| crystal | symmetry | functional | formation energy [eV/atom] |
|---|---|---|---|
| Y2NiSb4 | #115 | r²SCAN+rVV10 | -0.86 |
| Fe2Ti3Sn(PO4)6 | #1 | r²SCAN+U | -2.56 |
| RhPdAl4 | C2/m | r2SCAN | -0.73 |
| RhTiRuSe4 | #8 | r2SCAN | -0.74 |
| C14H18Cl2N2O2Ti | #9 | r²SCAN+rVV10 | -0.36 |
| Rh6Ir2Cu | #12 | r2SCAN | 0.01 |
| CaTi4S8 | #166 | r2SCAN | -1.71 |
| La4CoAg | #11 | r2SCAN | -0.07 |